Computed values

When one Cl atom captured by the Rh monovacancy in RhSi in Pnma, orthorhombic (chlorine with 4 Si and 1 Rh in its coordination shell) is calculated with PBEsol on rescaled r²SCAN geometries (remark: not checked against measurements), the binding energy of interstitial Cl to the vacancy (positive if they attract, without zero-point energy) is 3.80 eV and the binding energy of interstitial Cl to the vacancy (positive if they attract, with zero-point energy from r2SCAN) is 3.80 eV. When one Cl atom captured by the Ti monovacancy in Si3Ti5 in P63/mcm, hexagonal (minimum-energy V_Ti site, Cl neighbors: 5 Ti) is calculated with r²SCAN (remark: not checked against measurements; includes the vacancy's move to another kind of site; a site further from the vacancy may bind it more), the binding energy of interstitial Cl to the vacancy (positive if they attract, without zero-point energy) is 0.03 eV and the binding energy of interstitial Cl to the vacancy (positive if they attract, with zero-point energy) is 0.03 eV.